| compound | symmetry | case | method | remark | result |
|---|---|---|---|---|---|
| ordered InP₀.₅Sb₀.₅ | R3m | - | PBEsol | - | lowest q = 0 optical phonon frequency ν_opt (minus sign if imaginary) 39.92 1/cm |
| Al1 Cu1 Ti2 | P4/mmm | neutral titanium-on-aluminum antisite defect (TiAl), 32-atom simulation cell | PBEsol | - | density of states N(E) averaged over approximately E_F ± 0.4 eV 1.116 states/eV per atom; net spin magnetization integrated over the cell 0.004 μ_B; largest on-site spin moment 0.001 μ_B |
| SnSiO4 | P21 | N substituting for O (site 3 of 8), 1 in 16 | HSE06@PBE | doubtful | computed widest gap in the density of states around E_F 2.819 eV; net spin magnetization integrated over the cell 1 μ_B |
| Cu1 Ni2 Ru2(001) slab | C2/m | 16.1-Å-thick slab | PBEsol | - | density of states N(E) averaged over approximately E_F ± 0.2 eV 1.389 states/eV per atom |
| Na4Ta3NbO12 | Im-3m | - | SevenNet-0 (machine-learned potential) | - | arithmetic mean of the Voigt and Reuss shear moduli 99.71 GPa; Young's modulus (Voigt–Reuss–Hill average) 254.6 GPa; ω_max(Γ) of the simulation cell 906.6 1/cm; Poisson's ratio ν_H in the Hill approximation 0.277; longitudinal sound velocity v_l (polycrystalline) 7.329 km s⁻¹; shear sound speed (polycrystalline) 4.071 km s⁻¹ |
| ordered TiGe₀.₅Si₁.₅(100) slab | C2 | 4.2-Å-thick slab | SevenNet-0 (machine-learned potential) | - | γ_surf 1.12 J m⁻² |
| Cs2 I6 Pd1(100) slab | I4/mmm | 4.4-Å-thick slab | PBEsol | - | computed E_g^dir 0.839 eV |
| Cd1 O6 Sn5 | Pmm2 | - | r2SCAN+D3(BJ) | - | a-axis lattice constant 3.789 Å; b-axis length 11.34 Å; c-axis length 4.695 Å |
| WMo3 | Cmmm | (010) surface, 8.9 Å film | PBEsol | - | γ_surf 3.19 J m⁻² |
| Mo3 N2 Ti1(010) slab | Imm2 | 6.3-Å-thick slab | PBEsol | - | vacuum work function 3.90 eV |
| Al1 In1 Mg1 O4(112̄0) slab | R3m | 8.2-Å-thick slab | PBE | - | electron affinity (EA) 3.90 eV |
| CuPt-ordered Ga₀.₅Al₀.₅As | R3m | silicon-on-arsenic substitution (SiAs) (next to 1 Al and 3 Ga), 1/14 substitution | PBE | doubtful | ΔE_sub 1.67 eV |
| Cd2 S3 Se2 Zn3(112̄0) slab | R3m | 7.9-Å-thick slab | LDA | - | computed E_g^dir 1.972 eV |
| Cs1 Cu1 O2 | Cmcm | zinc-on-copper substitution (ZnCu), x_Zn = 25% | PBEsol | - | net spin magnetization integrated over the cell 1 μ_B; largest on-site spin moment 0.198 μ_B |
| Pb5S2Se3 | C2/m | Cl substituting for Se (site 2 of 2), 11.1% Cl | PBE | - | a-axis lattice constant 14.28 Å; b-axis length 4.345 Å; c-axis length 10.76 Å; mean distance between the dopant and its 6 nearest neighbours 3.213 Å; relative variation of the volume per atom 0.503 % |
| Ge1 O8 Si1 Ti2 | Immm | - | LDA | - | computed band gap 1.09 eV |
| ordered W₀.₅Mo₀.₅Te₂ | Pm | two-dimensional structure, 1-layer-thick film | LDA | - | density of states N(E) averaged over approximately E_F ± 0.2 eV 0.199 states/eV per atom |
| S3 Sb2 | R3̄m | two-dimensional structure, 3L | PBE+D3(BJ) | - | ionization potential 5.51 eV |
| Al1 As3 In2(100) slab | I4̄m2 | 8.4-Å-thick slab | r²SCAN | - | computed band gap 1.37 eV |
| Ca1 In2 Si2 | P4mm | - | PBE | - | density of states N(E) averaged over approximately E_F ± 0.4 eV 0.181 states/eV per atom |
| Fe1 Mn1 Ni2(110) slab | Pmmm | 4.2-Å-thick slab | PBE | - | average nearest-neighbour interatomic distance 2.386 Å; separation of the film's two opposite outermost atomic planes 2.472 Å; shortest interatomic distance d_min 2.349 Å |
| wurtzite AlSb(112̄0) slab | - | 6.5-Å-thick slab | PBEsol | - | γ_surf 0.60 J m⁻² |
| Pb1 S4 W1(001) slab | I4₁/a | 11.6-Å-thick slab | PET-MAD-S 1.6 (machine-learned potential) | - | γ_surf 0.13 J m⁻² |
| C3 Si1 | P4̄m2 | neutral carbon-site vacancy (VC) (next to 2 C and 2 Si), 32-atom supercell at +1% (001) epitaxial strain | WC | doubtful: the moment doesn't fit the electron count, so bands are partly filled on this k-mesh | net spin magnetization integrated over the cell 1.196 μ_B; largest on-site spin moment 0.144 μ_B |